r2SCAN on r2SCAN+rVV10 geometries predicts that intact adsorbed EtOH on Al<sub>2</sub>O<sub>3</sub>(1-102) (α phase, clean surface) (0.82 nm⁻² coverage) has a shift of the vacuum level by the adsorbate (relative to the adsorbate-free surface) of -0.60 eV.